Ni<sub>3</sub>C (P6<sub>3</sub>22), (11-20) face, 6.8-Å-thick slab / DFT-HSE06 / density of states within about 0.2 eV of the Fermi level 0.365 states/eV per atom
Ag2CuSbSe4 (I-42m), (100) surface, 5.7 Å film / BEEF-vdW / density of states within about 0.2 eV of the Fermi level 0.503 states/eV per atom
ordered Hf<sub>0.5</sub>Zr<sub>0.5</sub>TiAs (I4mm) / DFT-PBEsol / density of states within about 0.2 eV of the Fermi level 0.497 states/eV per atom / shear modulus (Hill average) 79.08 GPa / Young's modulus (Hill average) 202.1 GPa / elastic constant C11 220.6 GPa / elastic constant C12 134.4 GPa / elastic constant C13 92.20 GPa
Ti<sub>2</sub>Co (I4/mcm), (100) face, 8.7-Å-thick slab / DFT-HSE06 / density of states within about 0.2 eV of the Fermi level 0.667 states/eV per atom
TaSnSe<sub>2</sub> (P-6m2), (11-20) face, 5.1-Å-thick slab / r2SCAN+SOC (remark: doubtful) / density of states within about 0.2 eV of the Fermi level 0.544 states/eV per atom
MnFeAl<sub>4</sub> (P4/mmm), (101) face, 5.6-Å-thick slab / DFT-HSE06 / density of states within about 0.2 eV of the Fermi level 0.414 states/eV per atom / spin polarisation near the Fermi level -36.18 % / largest spin moment on one atom 3.774 μB
MgGdAg (P-62m), (10-10) face, 6.6-Å-thick slab / PBEsol+SOC (remark: not the ground state; doubtful: the cell's symmetry or starting geometry may have kept it from a lower structure) / density of states within about 0.2 eV of the Fermi level 2.613 states/eV per atom / largest spin moment on one atom 6.875 μB / largest orbital moment on one atom, in size 0.367 μB
YB<sub>6</sub> (Pm-3m) / DFT (LDA) / density of states within about 0.2 eV of the Fermi level 0.123 states/eV per atom
Sr2RhGa (R3m), (11-20) surface, 6.4 Å film / vdW-DF-cx / density of states within about 0.2 eV of the Fermi level 0.759 states/eV per atom
beta-USi2 (P6/mmm), (11-20) surface, 4.0 Å film / DFT (LDA) / density of states within about 0.2 eV of the Fermi level 2.275 states/eV per atom / spin polarisation near the Fermi level 77.71 % / largest spin moment on one atom 1.708 μB
Mg2ZrTi (P4mm) / DFT-PBEsol / density of states within about 0.2 eV of the Fermi level 0.661 states/eV per atom / mean Fermi velocity 3.244 10⁵ m/s
Hf<sub>2</sub>IrPd (C2/m), (001) face, 6.6-Å-thick slab / DFT-r2SCAN / density of states within about 0.2 eV of the Fermi level 0.854 states/eV per atom